Simulation summary

We ran WC on the (100) surface of Cd4HgS5 (space group Imm2) (8.3 Å film) and found that its electron affinity (EA) is 4.23 eV.
When a (1 1 0) slab of Fr3FeF6 (space group Fm-3m) (13.5 Å thick) is calculated with r²SCAN+rVV10, the electron affinity (EA) is 2.95 eV.
When the (010) surface of In2Al3P3As2 (space group Cm) (4.0 Å film) is calculated with GGA-PBEsol, the electron affinity (EA) is 3.74 eV.
We ran r²SCAN on a (10-11) slab of MgZn2N2 (space group P-3m1) (10.2 Å thick) and found that its electron affinity (EA) is 3.24 eV.